r2SCAN predicts that bismuth sulfate (Bi2(SO4)3) in C2/c has a F_vib including zero-point energy at 50 K of 88 meV/atom, a F_vib including zero-point energy at 100 K of 86 meV/atom, a F_vib including zero-point energy at 200 K of 74 meV/atom, a F_vib including zero-point energy at 298 K of 56 meV/atom, a F_vib including zero-point energy at 600 K of -31 meV/atom and a F_vib including zero-point energy at 1000 K of -197 meV/atom.

r²SCAN+U predicts that ZnVO3 in P-1 has a mass-specific isochoric heat capacity at 298 K of 0.571 kJ/(kg K).